Computed values

With r²SCAN, we obtain for Li2NaTaS4 (P-42m) a lowest zone-center optical phonon frequency (negative if imaginary) of 63.92 cm^-1, a mean clamped-ion dielectric constant of 2.629, a n_avg (long-wavelength limit, mean over directions) of 1.621 and an optical anisotropy Δn (ne − no) of -0.088. Calculations on stannite CuZn2InS4 (I-42m) (+2.4% uniaxial strain along [110]) with r²SCAN yield a lowest zone-center optical phonon frequency (negative if imaginary) of 82.51 cm^-1. With LDA+SOC, we obtain for WCo (No. 51) (+1.5% biaxial strain parallel to (001)) a lowest zone-center optical phonon frequency (negative if imaginary) of 70.96 cm^-1. With PET-MAD-S 1.6 (machine-learned potential), we obtain for In4AlPSb4 (No. 160) a lowest zone-center optical phonon frequency (negative if imaginary) of 27.49 cm^-1.